Simulation summary

1. β-Si3N4(0001) (6.0 OH/nm², 6.0 NH/nm²), surface N atom (bonded to 2 H and 2 Si; donating 2 H bonds to O; 1.3 Å below the adsorbate-free surface's top heavy atom) beside intact adsorbed HfCl4, adsorption density 0.67 nm⁻²: HSE06 ΔSCF on r²SCAN+rVV10 geometries (remark: its lab check passed, but had no case like this; the surface is metastable, as it has a lower form; a bond of the surface opens) core-level N 1s binding energy (from the vacuum level of the adsorbate-free surface, calibrated to one measured line) 405.95 eV, core-level N 1s binding-energy shift (relative to the substrate's own line) 3.05 eV
2. α-cristobalite SiO2(101) surface with 4.9 single silanol groups per nm², N atom (in C7H10HfN; bonded to 2 C and Hf; accepting an H bond from O) of the adsorbed product of the step O-Hf(C5H5)(NMe2)2* → O-Hf(C5H5)(NMeCH2)* + HNMe2 (earlier: HfCp(NMe2)3 binds at O-H and loses NMe2 as HNMe2), adsorption density 0.61 nm⁻²: r²SCAN ΔSCF on r²SCAN+rVV10 geometries (remark: its lab check passed, but had no case like this; the product may have lower forms) core-level N 1s binding energy (from the vacuum level of the adsorbate-free surface, calibrated to one measured line) 402.75 eV